Simulation summary

Formula  Case  Theory  Remark  Result
amorphous SiOCN with 11% H (modelled as Si40O40N18C10H14)  reaction Si-O + H2S → Si-SH + H-O of one molecule with one Si-O bond, at one 1.62 Å bond picked as typical, with the attacked Si bonded to 3 O and 1 N, and the leaving O to 2 Si at an angle of 120° to the bond  r2SCAN+rVV10  the glass is a bond-switching model; the attacked bond doesn't fully break  computed Γ-point band gap of the cell at the transition state 3.81 eV; computed Γ-point band gap of the product supercell 4.30 eV
Si$_2$N$_2$O in the amorphous state  reaction Si-O + H2S → Si-SH + H-O of one molecule with one Si-O bond, for one representative 1.61 Å Si–O bond, attacked Si coordinated by 1 O and 3 N, leaving O by 2 Si, Si–O–Si angle 163°  PBE0-D3(BJ) on r2SCAN+rVV10 geometries  a learned potential made the glass  computed band gap at Γ of the host cell before the molecule is added 5.38 eV; computed Γ–Γ gap of the periodic cell at the reactant-complex geometry 5.41 eV; computed Γ-point band gap of the product supercell 5.20 eV
amorphous Hf2Si2O5N2  reaction Hf-O + NH3 → Hf-NH2 + H-O of one molecule with one Hf-O bond, at one 2.33 Å bond picked as typical, with the attacked Hf bonded to 5 O and 2 N, and the leaving O to 1 Si and 2 Hf at angles of 87° and 108° to the bond  PBE0-D3(BJ) on r2SCAN+rVV10 geometries  a learned potential made the glass; the attacked bond doesn't fully break  computed Γ-point band gap of the cell at the transition state 5.15 eV; computed Γ-point band gap of the product supercell 5.17 eV
La$_2$Si$_2$O$_7$ in the amorphous state  reaction La-O + NH3 → La-NH2 + H-O of one molecule with one La-O bond, one scissile bond of 2.36 Å selected for a low-lying transition state, with 7 O around the target La and 3 La around the leaving O, whose other bonds are at 109° and 110° to it  PBE0-D3(BJ) on r2SCAN+rVV10 geometries  a learned potential made the glass; the attacked bond doesn't fully break  computed Γ-point band gap of the cell at the transition state 6.32 eV; computed Γ-point band gap of the product supercell 6.20 eV